[harmonic transition-state theory on RPBE//rev-vdW-DF2] the reaction CH2CCH* → CH2C* + CH* on Ni/Si-terminated NiSi(010) (axes b < a < c): log10(k1/s⁻¹), forward step, T = 200 °C = -3.8, log10(k1/s⁻¹), forward step, T = 300 °C = -0.7, log10(k1/s⁻¹), forward step, T = 400 °C = 1.4, log10 of the reverse rate coefficient in s⁻¹ per surface site at 300 °C, for unit coverages of the reacting species = -1.1
[harmonic transition-state theory on RPBE//rev-vdW-DF2] the reaction acac* + O* → CH3C(O)CHC(CH2)O* + OH* on Cu(111), acac: acetylacetonate (remark: a lower minimum lies just before the saddle): log10 of the forward rate constant in s⁻¹ at 200 °C, per site at unit coverages = 5.3, log10 of the forward rate constant in s⁻¹ at 300 °C, per site at unit coverages = 6.4, log10 of the forward rate constant in s⁻¹ at 400 °C, per site at unit coverages = 7.1
[harmonic transition-state theory on rev-vdW-DF2] the reaction AlH3(N(CH3)3)* → AlH3* + N(CH3)3* on Al-terminated θ-CuAl2(001) precovered with 2.2 acac per nm², 1.83 nm² cell, acac: acetylacetonate (remark: this method missed its lab check on clean surfaces' barriers; the surface itself rearranges; the layer rearranges into a higher form than its reference, and a lower one may exist; the layer has a lower arrangement that the search missed; only an estimate, as no saddle converged; may be too fast, as any rise to the separated fragments isn't counted): log10(k1/s⁻¹), forward step, T = 200 °C = 3.8, log10(k1/s⁻¹), forward step, T = 300 °C = 5.6, log10(k1/s⁻¹), forward step, T = 400 °C = 6.8
[harmonic transition-state theory on RPBE//rev-vdW-DF2] reaction Mo((CH3)3CN)2(N(CH3)2)2* → Mo(CH3C(CH2)(CH3)N)((CH3)3CN)(N(CH3)2)2* + H* on Mo(110): log10(k1/s⁻¹), forward step, T = 200 °C = 4.1, log10(k1/s⁻¹), forward step, T = 300 °C = 5.6, log10(k1/s⁻¹), forward step, T = 400 °C = 6.7, log10 of the reverse rate coefficient in s⁻¹ per surface site at 300 °C, for unit coverages of the reacting species = 4.1, common logarithm of the reaction probability per molecule striking the surface from the gas at 300 °C = -14.0
[harmonic transition-state theory on RPBE//rev-vdW-DF2] dissociation step MoO(NH3)Cl3(ad) → MoOCl3(ad) + NH3(ad) on β-Mo2N(001) with mixed Mo/N termination (remark: only an estimate, as no saddle converged): log10(k1/s⁻¹), forward step, T = 200 °C = 6.6, log10(k1/s⁻¹), forward step, T = 300 °C = 7.9, log10(k1/s⁻¹), forward step, T = 400 °C = 8.9
[harmonic transition-state theory on optB88-vdW//rev-vdW-DF2] loss of one F atom from adsorbed SiHF2 to the surface, forming SiHF* and F*, on Si-terminated NbSi2(10-12) (remark: the same calculation in rev-vdW-DF2 missed its lab check on barriers): log10(k1/s⁻¹), forward step, T = 200 °C = 8.3, log10(k1/s⁻¹), forward step, T = 300 °C = 9.0, log10(k1/s⁻¹), forward step, T = 400 °C = 9.5
[harmonic transition-state theory on optB88-vdW//rev-vdW-DF2] the reaction CCHCHCHC(C)CHC* + O* → CCHC(C)CHCHCC* + OH* on Ru(0001) (remark: the same calculation in rev-vdW-DF2 missed its lab check on barriers): log10 of the forward rate constant in s⁻¹ at 200 °C, per site at unit coverages = -6.5, log10 of the forward rate constant in s⁻¹ at 300 °C, per site at unit coverages = -3.0, log10 of the forward rate constant in s⁻¹ at 400 °C, per site at unit coverages = -0.5, log10 of the reverse rate coefficient in s⁻¹ per surface site at 300 °C, for unit coverages of the reacting species = 6.2
[harmonic transition-state theory on r2SCAN+rVV10//rev-vdW-DF2] the reaction MoI2* → MoI* + I* on Si-terminated hexagonal MoSi2(10-11) (remark: the same calculation in rev-vdW-DF2 missed its lab check on barriers; the surface itself rearranges): log10(k1/s⁻¹), forward step, T = 200 °C = 9.3, log10(k1/s⁻¹), forward step, T = 300 °C = 9.8, log10(k1/s⁻¹), forward step, T = 400 °C = 10.2, log10 of the reverse rate coefficient in s⁻¹ per surface site at 300 °C, for unit coverages of the reacting species = 7.4